In₄Se₃S (P3m1), ordered P3m1 structure with 0% unlike-atom pairs by PBE+D3(BJ) → formation energy -0.5 eV per atom
Sc₂SSe₂, two-dimensional crystal by r2SCAN meta-GGA (remark: doubtful: it includes the strain energy of another functional's geometry) → formation energy -2.0 eV per atom